DFT results

orthorhombic Ta3MoSe8 in Imm2, #44, +1% uniaxial strain along [100], other dimensions held; r2SCAN+D3(BJ); average DOS within approximately ±0.4 eV of the Fermi level 0.560 states/eV per atom; strain energy per atom 1.054 meV atom⁻¹; tension-positive uniaxial stress 1.652 GPa
rhombohedral Mg2Sn5S5Se2 in R3m, #160, -2.4% biaxial strain in the (10-10) plane; OFR2; average DOS within approximately ±0.4 eV of the Fermi level 0.063 states/eV per atom
CdZn5Se4Te2 in P31m, -0.8% biaxial strain in the (0001) plane; r2SCAN; electron band mass 0.12 m_e
orthorhombic Pt3Ni2CuAl6 in Cmmm, #65, -2.25% biaxial strain in the (001) plane; PET-OMat-S (machine-learned potential); strain energy per atom 2.645 meV atom⁻¹; direction-averaged in-plane stress σip (positive for tension) -1.402 GPa